Calculated properties

r²SCAN gives Fe4HfMnO8 in F-43m (remark: not the ground state; doubtful: it includes the strain energy of another functional's geometry) an energy of mixing from Fe2HfO4 and Fe2MnO4 in the Fd-3m structure of -50.72 meV/atom.